Computed values

| compound | symmetry | method | E_f [eV atom⁻¹] |
|---|---|---|---|
| Ca4Cu3AuGa2 | #8 | PET-OMat-S (machine-learned potential) | -0.4 |
| Mg2CdTeO6 | #146 | PBEsol | -1.8 |